compound & case & theory & remark & segregation energy from a substitutional site in bulk W (negative if bound) (most stable site) [eV] \\
\hline
Ta segregant at the Σ3 (111)[1$\bar{1}$0] STGB in bcc W & one impurity atom per 0.70 nm² & GGA-PBEsol & the same calculation in r2SCAN missed its lab check & -0.14 \\